Calculated properties

## gaseous BBr3(NHMe2)⁻, doublet, in loosely held pieces, anion of: tribromo(dimethylamine)boron
ωB97X-D3(BJ) results
Hirshfeld charge on the B atom: -0.06 e
least positive Hirshfeld charge on one Br atom: -0.69 e
most positive Hirshfeld charge on one Br atom: -0.20 e
Hirshfeld spin population on the B atom: 0.65
lowest Hirshfeld spin population on one Br atom: 0.00
highest Hirshfeld spin population on one Br atom: 0.11